Relaxed structures from a DFT study of SiFI3 adsorbed on Si-terminated ZrSi2(021) (axes c < a < b)

They can include metastable forms and reference structures, such as a clean host or a free molecule. Learned potentials proposed many of the starting structures, and made any amorphous part.

A slab (FI3Si37Zr18), relaxed in rev-vdW-DF2 with the first 30 atoms held:
59
Lattice="9.9472 0 0 -3.7619 9.2084 0 0 0 27.5" pbc="T T F"
Si 2.498 0.55 6
Si 4.559 3.619 6
Si 6.621 6.689 6
Si 7.399 1.712 6.352
Si -0.487 4.781 6.352
Si 1.575 7.851 6.352
Zr 9.669 0.187 7.045
Zr 1.783 3.256 7.045
Zr 3.845 6.326 7.045
Zr 4.782 1.242 7.301
Zr 6.844 4.311 7.301
Zr -1.041 7.381 7.301
Si -0.833 2.787 7.993
Si 1.229 5.856 7.993
Si 3.291 8.926 7.993
Si 2.007 0.879 8.345
Si 4.068 3.949 8.345
Si 6.13 7.018 8.345
Si 5.917 2.707 9.291
Si -1.969 5.777 9.291
Si 0.093 8.846 9.291
Si 8.756 0.8 9.642
Si 0.871 3.869 9.642
Si 2.932 6.939 9.642
Zr 3.141 2.345 10.335
Zr 5.202 5.414 10.335
Zr -2.683 8.484 10.335
Zr 6.14 0.33 10.591
Zr 8.202 3.4 10.591
Zr 0.316 6.469 10.591
Si 0.508 1.886 11.296
Si 2.578 4.955 11.278
Si 4.635 8.017 11.278
Si 5.412 3.056 11.659
Si -2.482 6.112 11.659
Si -0.412 9.186 11.654
Si 7.247 1.822 12.585
Si -0.646 4.88 12.585
Si 1.411 7.961 12.594
Si 2.265 2.949 13.015
Si 4.338 5.995 13.018
Si -3.573 9.066 13.015
Zr 4.578 1.388 13.624
Zr -1.254 7.515 13.624
Zr 6.642 4.448 13.651
Zr 1.678 5.561 13.87
Zr 3.734 8.622 13.871
Zr -0.396 2.494 13.957
Si 1.918 0.939 14.421
Si 3.891 4.074 14.554
Si 5.947 7.136 14.554
Si 6.996 1.942 14.929
Si -0.852 5.068 14.928
Si 1.203 8.101 14.932
I 0.451 1.932 16.819
I 6.421 2.185 18.357
I -1.233 5.545 18.357
Si -1.203 3.062 18.555
F -0.7 2.72 20.044

A slab (FI3Si37Zr18), relaxed in rev-vdW-DF2 with the first 30 atoms held:
59
Lattice="9.9472 0 0 -3.7619 9.2084 0 0 0 27.5" pbc="T T F"
Si 2.498 0.55 6
Si 4.559 3.619 6
Si 6.621 6.689 6
Si 7.399 1.712 6.352
Si -0.487 4.781 6.352
Si 1.575 7.851 6.352
Zr 9.669 0.187 7.045
Zr 1.783 3.256 7.045
Zr 3.845 6.326 7.045
Zr 4.782 1.242 7.301
Zr 6.844 4.311 7.301
Zr -1.041 7.381 7.301
Si -0.833 2.787 7.993
Si 1.229 5.856 7.993
Si 3.291 8.926 7.993
Si 2.007 0.879 8.345
Si 4.068 3.949 8.345
Si 6.13 7.018 8.345
Si 5.917 2.707 9.291
Si -1.969 5.777 9.291
Si 0.093 8.846 9.291
Si 8.756 0.8 9.642
Si 0.871 3.869 9.642
Si 2.932 6.939 9.642
Zr 3.141 2.345 10.335
Zr 5.202 5.414 10.335
Zr -2.683 8.484 10.335
Zr 6.14 0.33 10.591
Zr 8.202 3.4 10.591
Zr 0.316 6.469 10.591
Si 0.51 1.885 11.261
Si 2.573 4.951 11.291
Si 4.637 8.024 11.291
Si -0.409 9.183 11.649
Si 5.401 3.058 11.668
Si -2.488 6.121 11.668
Si 7.223 1.819 12.608
Si -0.652 4.903 12.608
Si 1.431 7.947 12.585
Si 2.204 2.917 12.968
Si 4.304 6.018 13.039
Si -3.567 9.134 12.968
Zr 4.554 1.383 13.64
Zr -1.258 7.54 13.64
Zr 6.618 4.463 13.664
Zr -0.405 2.499 13.852
Zr 1.674 5.554 13.931
Zr 3.739 8.628 13.931
Si 3.884 3.973 14.378
Si 6.038 7.18 14.378
Si 1.802 1.017 14.54
Si 6.998 1.999 14.949
Si -0.905 5.043 14.949
Si 1.164 8.127 14.907
I 6.067 4.836 16.936
I 1.79 5.2 17.11
I 4.109 8.654 17.111
Si 4.038 6.196 17.757
F 4.114 6.145 19.362

A slab (FI3Si37Zr18), relaxed in rev-vdW-DF2 with the first 30 atoms held:
59
Lattice="9.9472 0 0 -3.7619 9.2084 0 0 0 27.5" pbc="T T F"
Si 2.498 0.55 6
Si 4.559 3.619 6
Si 6.621 6.689 6
Si 7.399 1.712 6.352
Si -0.487 4.781 6.352
Si 1.575 7.851 6.352
Zr 9.669 0.187 7.045
Zr 1.783 3.256 7.045
Zr 3.845 6.326 7.045
Zr 4.782 1.242 7.301
Zr 6.844 4.311 7.301
Zr -1.041 7.381 7.301
Si -0.833 2.787 7.993
Si 1.229 5.856 7.993
Si 3.291 8.926 7.993
Si 2.007 0.879 8.345
Si 4.068 3.949 8.345
Si 6.13 7.018 8.345
Si 5.917 2.707 9.291
Si -1.969 5.777 9.291
Si 0.093 8.846 9.291
Si 8.756 0.8 9.642
Si 0.871 3.869 9.642
Si 2.932 6.939 9.642
Zr 3.141 2.345 10.335
Zr 5.202 5.414 10.335
Zr -2.683 8.484 10.335
Zr 6.14 0.33 10.591
Zr 8.202 3.4 10.591
Zr 0.316 6.469 10.591
Si 0.512 1.882 11.268
Si 2.59 4.942 11.296
Si 4.63 8.016 11.315
Si -2.481 6.109 11.644
Si 5.41 3.033 11.683
Si -0.399 9.207 11.663
Si 7.248 1.793 12.572
Si -0.661 4.898 12.58
Si 1.434 7.967 12.585
Si -3.607 9.159 12.901
Si 2.217 2.883 13.018
Si 4.308 6.049 13.013
Zr -1.285 7.548 13.599
Zr 4.541 1.391 13.739
Zr 6.606 4.488 13.662
Zr -0.416 2.508 13.843
Zr 1.653 5.558 13.88
Zr 3.729 8.673 13.994
Si 3.872 4.082 14.437
Si 6.018 7.187 14.449
Si 1.705 0.91 14.539
Si -0.86 5.071 14.914
Si 1.135 8.059 14.899
Si 7.106 2.069 14.971
I 5.802 5.265 16.543
I 3.9 1.527 16.942
Si 6.461 1.655 17.171
I 3.772 8.534 17.232
F 6.803 2.334 18.593

A slab (FI3Si37Zr18), relaxed in rev-vdW-DF2 with the first 30 atoms held:
59
Lattice="9.9472 0 0 -3.7619 9.2084 0 0 0 27.5" pbc="T T F"
Si 2.498 0.55 6
Si 4.559 3.619 6
Si 6.621 6.689 6
Si 7.399 1.712 6.352
Si -0.487 4.781 6.352
Si 1.575 7.851 6.352
Zr 9.669 0.187 7.045
Zr 1.783 3.256 7.045
Zr 3.845 6.326 7.045
Zr 4.782 1.242 7.301
Zr 6.844 4.311 7.301
Zr -1.041 7.381 7.301
Si -0.833 2.787 7.993
Si 1.229 5.856 7.993
Si 3.291 8.926 7.993
Si 2.007 0.879 8.345
Si 4.068 3.949 8.345
Si 6.13 7.018 8.345
Si 5.917 2.707 9.291
Si -1.969 5.777 9.291
Si 0.093 8.846 9.291
Si 8.756 0.8 9.642
Si 0.871 3.869 9.642
Si 2.932 6.939 9.642
Zr 3.141 2.345 10.335
Zr 5.202 5.414 10.335
Zr -2.683 8.484 10.335
Zr 6.14 0.33 10.591
Zr 8.202 3.4 10.591
Zr 0.316 6.469 10.591
Si 0.508 1.886 11.296
Si 2.578 4.955 11.278
Si 4.635 8.017 11.278
Si 5.412 3.056 11.659
Si -2.483 6.112 11.659
Si -0.413 9.186 11.654
Si 7.247 1.822 12.585
Si -0.646 4.88 12.585
Si 1.41 7.961 12.594
Si 2.265 2.949 13.015
Si 4.338 5.995 13.019
Si -3.573 9.066 13.015
Zr 4.578 1.388 13.624
Zr -1.254 7.515 13.624
Zr 6.642 4.447 13.651
Zr 1.678 5.561 13.87
Zr 3.733 8.622 13.87
Zr -0.396 2.493 13.958
Si 1.917 0.94 14.421
Si 3.89 4.074 14.554
Si 5.947 7.136 14.554
Si 6.995 1.942 14.928
Si -0.853 5.068 14.928
Si 1.203 8.101 14.932
I 0.44 1.93 16.825
I 6.411 2.149 18.359
I -1.266 5.524 18.367
Si -1.221 3.042 18.558
F -0.715 2.697 20.045

A slab (FI3Si37Zr18), relaxed in rev-vdW-DF2 with the first 30 atoms held:
59
Lattice="9.9472 0 0 -3.7619 9.2084 0 0 0 27.5" pbc="T T F"
Si 2.498 0.55 6
Si 4.559 3.619 6
Si 6.621 6.689 6
Si 7.399 1.712 6.352
Si -0.487 4.781 6.352
Si 1.575 7.851 6.352
Zr 9.669 0.187 7.045
Zr 1.783 3.256 7.045
Zr 3.845 6.326 7.045
Zr 4.782 1.242 7.301
Zr 6.844 4.311 7.301
Zr -1.041 7.381 7.301
Si -0.833 2.787 7.993
Si 1.229 5.856 7.993
Si 3.291 8.926 7.993
Si 2.007 0.879 8.345
Si 4.068 3.949 8.345
Si 6.13 7.018 8.345
Si 5.917 2.707 9.291
Si -1.969 5.777 9.291
Si 0.093 8.846 9.291
Si 8.756 0.8 9.642
Si 0.871 3.869 9.642
Si 2.932 6.939 9.642
Zr 3.141 2.345 10.335
Zr 5.202 5.414 10.335
Zr -2.683 8.484 10.335
Zr 6.14 0.33 10.591
Zr 8.202 3.4 10.591
Zr 0.316 6.469 10.591
Si 0.511 1.876 11.277
Si 2.569 4.954 11.294
Si 4.641 8.024 11.276
Si 5.406 3.049 11.655
Si -2.477 6.129 11.662
Si -0.424 9.183 11.663
Si 7.23 1.824 12.588
Si -0.645 4.893 12.592
Si 1.417 7.951 12.582
Si 2.249 2.925 13.015
Si 4.323 6.023 13.001
Si -3.549 9.067 13.019
Zr 4.567 1.377 13.628
Zr 6.632 4.459 13.625
Zr -1.245 7.519 13.662
Zr -0.394 2.481 13.861
Zr 3.739 8.635 13.869
Zr 1.669 5.556 13.952
Si 3.974 4.029 14.421
Si 5.941 7.138 14.546
Si 1.822 1 14.555
Si 7.029 1.963 14.926
Si -0.898 5.009 14.921
Si 1.216 8.129 14.916
I 2.389 4.989 16.866
I -0.69 7.798 17.91
F -0.632 4.534 18.43
Si 0.485 5.689 18.524
I 1.288 5.758 20.848
